Computed values

crystal & space group & theory & remark & ω$_{max}$(Γ) [cm^-1] \\
\hline
Ag$_{2}$HgSnSTe$_{3}$ & Cm, monoclinic & PET-OMat-S (machine-learned potential) & without LO-TO splitting & 276 \\